Simulation summary

MACE-MPA-0 (machine-learned potential) gives hexagonal Ba1 Ga2 Pd3 (P6/mmm, #191) a ΔEf of -0.72 eV/atom.
WC predicts that BeTe (F-43m) (+2.4% biaxial strain in the (110) plane) has a mean atomic volume of 22.9 A^3/atom.
OFR2 gives cubic Ag1 Cr4 Ni1 Se8 (F-43m, #216) (remark: doubtful: it includes the strain energy of another functional's geometry) a ΔEf of -0.54 eV/atom.
HSE06 predicts that tetragonal Nb1 Sb1 Zr1 (I4/mmm, #139) (ε_biax = +1% in the (100) plane) has a mean atomic volume of 20.9 A^3/atom.
r²SCAN predicts that tetragonal Mg1 N4 Sc2 Si1 (I-42m, #121) has a lowest zone-center optical phonon frequency (negative if imaginary) of 256.0 cm⁻¹, a mean clamped-ion dielectric constant of 5.363, a zero-frequency electronic refractive index (directional average) of 2.316 and a ne − no of 0.032.
PBEsol predicts that trigonal ordered Mg0.5Cd0.5S0.5Te0.5 (P3m1, #156) (remark: without LO-TO splitting) has a highest phonon wavenumber at q = 0 (without LO–TO splitting) of 343 cm⁻¹.
PET-MAD-S 1.6 (machine-learned potential) predicts that tetragonal Ba2 Sc1 Sr1 (P4mm, #99) has a GH of 8.98 GPa, a Young's modulus (Voigt–Reuss–Hill average) of 22.06 GPa, a C11 of 21.77 GPa, a C12 of 10.30 GPa, a C13 of 9.66 GPa and a C33 of 19.04 GPa.
HSE03 predicts that tetragonal O4 Pb2 V1 (I4/mmm, #139) (using the Ba2VO4 cell parameters) has a largest local magnetic moment (spin contribution) of 0.849 μB.
r²SCAN gives tetragonal Ag1 In1 O4 Zn2 (I-42m, #121) (-2% strain applied along the [110] axis) a lowest zone-center optical phonon frequency (negative if imaginary) of 47.97 cm⁻¹.
PET-OMAD-S (machine-learned potential) predicts that Ga4S4TeSe (Imm2) has a lowest zone-center optical phonon frequency (negative if imaginary) of 49.72 cm⁻¹.
SevenNet-0 (machine-learned potential) gives cubic As3 In4 N1 (Pm-3m, #221) a mean atomic volume of 22.1 A^3/atom.
r²SCAN gives AuIn3As2Te2 (P-4m2) (+2.25% shear strain between [110] and [001]) (remark: without LO-TO splitting) a highest phonon wavenumber at q = 0 (without LO–TO splitting) of 207 cm⁻¹.